Simulation summary

When the reaction Hacac* → acac* + H* on Co/Si-terminated CoSi2(110) (Hacac: acetylacetone (enol), acac: acetylacetonate) is calculated with optB88-vdW//rev-vdW-DF2 (remark: not checked against measurements), the ΔE_rxn (species adsorbed separately) is -0.46 eV.